Computed values

[r2SCAN meta-GGA] Ni₅CrAs (P4/mmm): electric field gradient Vzz at Cr = 0.73 ×10²¹ V/m², asymmetry parameter of the electric field gradient at Cr = 0.00, modulus of the chromium nuclear quadrupole coupling e²Qq/h = 2.66 MHz, frequency of the uppermost Cr NQR line = 1.33 MHz, electric field gradient Vzz at As = 3.59 ×10²¹ V/m², asymmetry parameter of the electric field gradient at As = 0.00
[r2SCAN meta-GGA] MgSc₂CSb (P4/mmm): electric field gradient Vzz at Sc = -12.1 ×10²¹ V/m², asymmetry parameter of the electric field gradient at Sc = 0.17, modulus of the scandium nuclear quadrupole coupling e²Qq/h = 64.2 MHz, frequency of the uppermost Sc NQR line = 13.7 MHz, electric field gradient Vzz at Mg = -4.75 ×10²¹ V/m², asymmetry parameter of the electric field gradient at Mg = 0.00
[r2SCAN+U] KNaFeSi4O10 (P-1): electric field gradient Vzz at K = 2.36 ×10²¹ V/m², asymmetry parameter of the electric field gradient at K = 0.35, modulus of the potassium nuclear quadrupole coupling e²Qq/h = 3.44 MHz, frequency of the uppermost K NQR line = 1.76 MHz, electric field gradient Vzz at Na = -1.55 ×10²¹ V/m², asymmetry parameter of the electric field gradient at Na = 0.91
[r2SCAN+rVV10] K2NaGaSb2 (Ibam): electric field gradient Vzz at Sb = -23.6 ×10²¹ V/m², asymmetry parameter of the electric field gradient at Sb = 0.28, modulus of the antimony nuclear quadrupole coupling e²Qq/h = 310 MHz, frequency of the uppermost Sb NQR line = 91.5 MHz
[r2SCAN meta-GGA] YZn4Si2 (Cmmm): electric field gradient Vzz at Y = 4.45 ×10²¹ V/m², asymmetry parameter of the electric field gradient at Y = 0.06, electric field gradient Vzz at Si = 2.32 ×10²¹ V/m², asymmetry parameter of the electric field gradient at Si = 0.10
[r2SCAN meta-GGA] Pd₃NiTiZr₂As₄ (Pm): electric field gradient Vzz at Ti = -1.06 ×10²¹ V/m², asymmetry parameter of the electric field gradient at Ti = 0.58, modulus of the titanium nuclear quadrupole coupling e²Qq/h = 6.33 MHz, frequency of the uppermost Ti NQR line = 1.31 MHz, electric field gradient Vzz at Ni = 1.06 ×10²¹ V/m², asymmetry parameter of the electric field gradient at Ni = 0.27
[r2SCAN meta-GGA] Pd₂MgY₂ (P4/mbm): electric field gradient Vzz at Pd = 7.67 ×10²¹ V/m², asymmetry parameter of the electric field gradient at Pd = 0.45, modulus of the palladium nuclear quadrupole coupling e²Qq/h = 122 MHz, frequency of the uppermost Pd NQR line = 35.4 MHz
[r2SCAN+rVV10] C₈H₆Br₂CdN₄ (Cmcm): electric field gradient Vzz at Cd = -6.21 ×10²¹ V/m², asymmetry parameter of the electric field gradient at Cd = 0.06, electric field gradient Vzz at Br = -16.1 ×10²¹ V/m², asymmetry parameter of the electric field gradient at Br = 0.25, modulus of the bromine nuclear quadrupole coupling e²Qq/h = 120 MHz, frequency of the uppermost Br NQR line = 60.6 MHz
[r2SCAN meta-GGA] MnP-type tungsten monophosphide (Pnma): electric field gradient Vzz at W = 13.3 ×10²¹ V/m², asymmetry parameter of the electric field gradient at W = 0.96, electric field gradient Vzz at P = -2.43 ×10²¹ V/m², asymmetry parameter of the electric field gradient at P = 0.78
[r2SCAN+rVV10] C₁₇H₁₃N₃O (P1̄): electric field gradient Vzz at O = -14.6 ×10²¹ V/m², asymmetry parameter of the electric field gradient at O = 0.24, modulus of the oxygen nuclear quadrupole coupling e²Qq/h = 9.02 MHz, frequency of the uppermost O NQR line = 2.67 MHz
[r2SCAN meta-GGA] VGaSe₃ (Pnma): electric field gradient Vzz at Ga = 1.07 ×10²¹ V/m², asymmetry parameter of the electric field gradient at Ga = 0.42, modulus of the gallium nuclear quadrupole coupling e²Qq/h = 4.41 MHz, frequency of the uppermost Ga NQR line = 2.27 MHz, electric field gradient Vzz at V = -7.01 ×10²¹ V/m², asymmetry parameter of the electric field gradient at V = 0.24
[r2SCAN meta-GGA] V2FePt3 (Cmmm): electric field gradient Vzz at V = -1.98 ×10²¹ V/m², asymmetry parameter of the electric field gradient at V = 0.17, modulus of the vanadium nuclear quadrupole coupling e²Qq/h = 2.49 MHz, frequency of the uppermost V NQR line = 0.531 MHz, electric field gradient Vzz at Fe = 0.63 ×10²¹ V/m², asymmetry parameter of the electric field gradient at Fe = 0.86
[r2SCAN meta-GGA] RhAg₂TlF₆ (R3̄): electric field gradient Vzz at F = 13.2 ×10²¹ V/m², asymmetry parameter of the electric field gradient at F = 0.28
[r2SCAN meta-GGA] AlMgF₅ (C2/c): electric field gradient Vzz at Mg = -2.54 ×10²¹ V/m², asymmetry parameter of the electric field gradient at Mg = 0.07, modulus of the magnesium nuclear quadrupole coupling e²Qq/h = 12.2 MHz, frequency of the uppermost Mg NQR line = 3.66 MHz, electric field gradient Vzz at Al = 1.84 ×10²¹ V/m², asymmetry parameter of the electric field gradient at Al = 0.51
[r2SCAN meta-GGA] Cr2NiRh (P4/mmm): electric field gradient Vzz at Cr = 1.15 ×10²¹ V/m², asymmetry parameter of the electric field gradient at Cr = 0.49, modulus of the chromium nuclear quadrupole coupling e²Qq/h = 4.19 MHz, frequency of the uppermost Cr NQR line = 2.18 MHz, electric field gradient Vzz at Ni = 0.55 ×10²¹ V/m², asymmetry parameter of the electric field gradient at Ni = 0.00
[r2SCAN+U] FeAgNaF₆ (P4₂nm): electric field gradient Vzz at Na = -1.00 ×10²¹ V/m², asymmetry parameter of the electric field gradient at Na = 0.46, modulus of the sodium nuclear quadrupole coupling e²Qq/h = 2.52 MHz, frequency of the uppermost Na NQR line = 1.30 MHz, electric field gradient Vzz at Ag = 25.9 ×10²¹ V/m², asymmetry parameter of the electric field gradient at Ag = 0.18
[r2SCAN meta-GGA] InPd₂ (C2/m): electric field gradient Vzz at In = 5.62 ×10²¹ V/m², asymmetry parameter of the electric field gradient at In = 0.42, modulus of the indium nuclear quadrupole coupling e²Qq/h = 105 MHz, frequency of the uppermost In NQR line = 17.3 MHz
[r2SCAN meta-GGA] Au₄YCa₂Ba (R3̄m): electric field gradient Vzz at Ba = -0.07 ×10²¹ V/m², asymmetry parameter of the electric field gradient at Ba = 0.00, modulus of the barium nuclear quadrupole coupling e²Qq/h = 0.395 MHz, frequency of the uppermost Ba NQR line = 0.198 MHz, electric field gradient Vzz at Ca = 2.00 ×10²¹ V/m², asymmetry parameter of the electric field gradient at Ca = 0.00
[r2SCAN meta-GGA] HfMgBi₂O₆ (P2₁/c): electric field gradient Vzz at Bi = -13.1 ×10²¹ V/m², asymmetry parameter of the electric field gradient at Bi = 0.60, modulus of the bismuth nuclear quadrupole coupling e²Qq/h = 134 MHz, frequency of the uppermost Bi NQR line = 21.6 MHz, electric field gradient Vzz at Mg = -0.34 ×10²¹ V/m², asymmetry parameter of the electric field gradient at Mg = 0.92
[r2SCAN meta-GGA] BaZnOS (barium zinc oxysulfide) (Cmcm): electric field gradient Vzz at S = 7.17 ×10²¹ V/m², asymmetry parameter of the electric field gradient at S = 0.98, modulus of the sulfur nuclear quadrupole coupling e²Qq/h = 12.0 MHz, frequency of the uppermost S NQR line = 6.90 MHz
[r2SCAN+rVV10] AuFrSiS₃ (C2/m): electric field gradient Vzz at Fr = 19.3 ×10²¹ V/m², asymmetry parameter of the electric field gradient at Fr = 0.19, electric field gradient Vzz at Si = -2.89 ×10²¹ V/m², asymmetry parameter of the electric field gradient at Si = 0.87
[r2SCAN+U+rVV10] PdCu₂AgCl₈ (P2/m): electric field gradient Vzz at Ag = -3.61 ×10²¹ V/m², asymmetry parameter of the electric field gradient at Ag = 0.27, electric field gradient Vzz at Cu = -11.2 ×10²¹ V/m², asymmetry parameter of the electric field gradient at Cu = 0.11, modulus of the copper nuclear quadrupole coupling e²Qq/h = 59.3 MHz, frequency of the uppermost Cu NQR line = 29.7 MHz
[r2SCAN meta-GGA] AgNi₂Hf₂ (P4/mbm): electric field gradient Vzz at Hf = -13.0 ×10²¹ V/m², asymmetry parameter of the electric field gradient at Hf = 0.95, modulus of the hafnium nuclear quadrupole coupling e²Qq/h = 1056 MHz, frequency of the uppermost Hf NQR line = 204 MHz, electric field gradient Vzz at Ni = 5.88 ×10²¹ V/m², asymmetry parameter of the electric field gradient at Ni = 0.21
[r2SCAN meta-GGA] AlAuZr (P6̄2m): electric field gradient Vzz at Zr = -7.48 ×10²¹ V/m², asymmetry parameter of the electric field gradient at Zr = 0.98, modulus of the zirconium nuclear quadrupole coupling e²Qq/h = 31.8 MHz, frequency of the uppermost Zr NQR line = 8.45 MHz, electric field gradient Vzz at Al = -0.91 ×10²¹ V/m², asymmetry parameter of the electric field gradient at Al = 0.41